Computed values

## rhombohedral NdCsS2 (space group R-3m)
r²SCAN+rVV10 results
magnitude of C_Q(S): 0.030 MHz
highest nuclear quadrupole resonance frequency of sulfur: 0.015 MHz

## triclinic Np2TlBr8 (space group P-1)
r²SCAN+U results
mean atomic volume: 31 A^3/atom

## tetragonal Zn4PtPd3Sr2 (space group P-4m2)
r²SCAN results
DOS at the Fermi level (SOC included): 0.26 per eV per atom

## rhombohedral In2Mg15Ba2 (space group R-3m)
r²SCAN results
magnitude of C_Q(In): 46.2 MHz
highest nuclear quadrupole resonance frequency of indium: 7.70 MHz

## monoclinic potassium germanium bromide (space group P21/m)
r²SCAN + spin-orbit coupling results
spin splitting of the valence band: 0.00 meV
VB spin-splitting coefficient α: 0.00 eV Å
SOC-induced conduction-band spin splitting: 0.00 meV
conduction-band spin-splitting coefficient α: 0.00 eV Å

## triclinic C13H21NO2 (space group P-1)
r²SCAN+rVV10 results
band gap pressure coefficient: -22.6 meV/GPa
calculated volumetric deformation potential of the energy gap: 0.25 eV
calculated volume deformation potential of the minimum direct band gap: -0.09 eV
bulk modulus: 11.0 GPa

## ScIn(PO4)2 (space group I-4m2)
r²SCAN results
calculated VBM–CBM gap: 4.8 eV

## monoclinic guanidinium hexafluorosilicate (space group C2/m)
r²SCAN+rVV10 results
ΔE(VB1–VB2): 0.22 eV